## W(C6H6)2 (g) + 9 CH3OH (g) = W (s) + 9 CO (g) + 12 CH4 (g)
optB88-vdW//rev-vdW-DF2 results
remark: this method missed its lab check, putting depositions too far uphill
reaction energy (electronic): -1.83 eV
reaction free energy ΔG(T = 200 °C, p_i = 1 bar for each gas): -10.47 eV
reaction free energy ΔG(T = 300 °C, p_i = 1 bar for each gas): -12.02 eV
reaction free energy ΔG(T = 400 °C, p_i = 1 bar for each gas): -13.55 eV

## reaction 1/4 [CuCl]4(g) + SiH(CH3)3(g) → Cu(s) + SiCl(CH3)3(g) + 1/2 H2(g)
r2SCAN+rVV10//rev-vdW-DF2 results
remark: this method missed its lab check, putting depositions too far uphill
reaction energy (electronic): -1.30 eV
reaction free energy ΔG(T = 200 °C, p_i = 1 bar for each gas): -1.34 eV
reaction free energy ΔG(T = 300 °C, p_i = 1 bar for each gas): -1.35 eV
reaction free energy ΔG(T = 400 °C, p_i = 1 bar for each gas): -1.36 eV